compound & symmetry & functional & result & lab value \\
\hline
TaTi2C3 & P-3m1 & r2SCAN & formation energy -1.0 eV per atom & - \\
CuAu-type NbIr & - & PET-OMAD-S (machine-learned potential) & shear modulus (Hill average) 92.66 GPa; Young's modulus (Hill average) 247.7 GPa; elastic constant C11 395.6 GPa; elastic constant C12 126.0 GPa; elastic constant C13 212.3 GPa; elastic constant C33 401.3 GPa & Young's modulus 268 GPa (L1_0) \\